Calculated properties

2H-silver nickelate (#194) | r²SCAN | enthalpy of formation: -0.8 eV atom⁻¹